Compound	Symmetry	System	Theory	Result
CsNb3O6(SeO3)(TeO3)	P6_3, hexagonal	-	r2SCAN meta-GGA	highest longitudinal piezoelectric stress constant 0.56 C m⁻²; d_33,max 9.9 pC/N; piezoelectric voltage coefficient g_33 along the direction of its maximum 66.2 mV m/N; max. piezoelectric shear coefficient d_shear 19.2 pC/N; d_h 11.1 pC/N; highest piezoelectric coupling k² for thickness-longitudinal vibration 3.8 %
V2MoP	P4_2/mmc, tetragonal	-	r2SCAN meta-GGA	volume per atom 13 Å3/atom
thallium(I) hexafluorosilicate	P-3m1, trigonal	-	r²SCAN+rVV10	total magnetic moment per atom 0.0 μB per atom
LiTiRuGe	F-43m, cubic	-	DFT (PBEsol)	volume per atom 13 Å3/atom
AuCrS2	R-3m	-	r2SCAN meta-GGA	largest atomic magnetic moment 2.74 μB; magnetic polarization J 0.00 T; energy advantage of parallel spin alignment over the best alternative arrangement -5 meV per magnetic atom
AgCaCl3	Cmcm, orthorhombic	temperature: 300	PET-OMAD, anharmonic (SCPH), static frequency at 300 K (on a structure that the potential relaxed and DFT didn't)	static frequency of the lowest-lying zone-centre optic mode at 300 K by SCPH with a machine-learning interatomic potential -23 cm⁻¹
Zr3In2Pb3C2	R-3m, rhombohedral	-	r2SCAN meta-GGA	formation energy per atom -0.5 eV atom⁻¹
K2PbGeH6	Pm	-	r²SCAN+rVV10	volume per atom 18 Å3/atom
RbNaPdO2	P2_1/m, monoclinic	-	HSE06 hybrid DFT	calculated E_gap 3.2 eV
AgHg2Pt3Se6	P-3m1	-	r2SCAN meta-GGA	solar absorptance of a flat surface 53 %; daylight transmittance at a film thickness of 200 nm 0.0 %
Cd2PI	P-42c, tetragonal	-	HSE06 hybrid DFT	calculated E_gap 1.9 eV
K2BaAs4S10	P1, triclinic	-	r²SCAN+rVV10	volume per atom 28 Å3/atom
RaGa2H	P3m1	-	r²SCAN+rVV10	calculated E_gap 0.0 eV
LiB2O3F	R3, rhombohedral	-	r2SCAN meta-GGA	total magnetic moment per atom 0.0 μB per atom
Na3(NH2)2Br	P-1, triclinic	-	the Wannier-Mott model (on r²SCAN's masses and permittivity)	E_b (Wannier-Mott) 0.593 eV; exciton radius in the hydrogenic Wannier-Mott model 4.6 angstrom
K2Pb2Ge2O7	P-3, trigonal	-	r2SCAN meta-GGA	conduction-band effective mass 0.60 m_e